| crystal | case | functional | remark | a_iso(¹⁷O) [MHz] | ¹⁷O anisotropic HFCC A_aniso (A∥ = A_iso + 2A_aniso) [MHz] | oxygen-17 quadrupole coupling constant (QCC) [MHz] | η_EFG | ∫(ρ↑ − ρ↓) dV over the atom's Voronoi cell [electrons] | local p-channel spin population (PAW-sphere projection) [electrons] |
|---|---|---|---|---|---|---|---|---|---|
| θ-alumina | N_{O}-N_{O} complex, charge +1, spin 1/2, on the O site with 3 Al at a mean 1.79 Å and the O site with 3 Al at a mean 1.79 Å, about C2h symmetry, nucleus: O with 3 Al at 1.73 to 1.91 Å, 3.22 Å from the atom with the most spin, mean of 4 alike | HSE06 | this charge is never the stable one | -0.28 | -0.62 | 3.24 | 0.43 | 0.002 | 0.002 |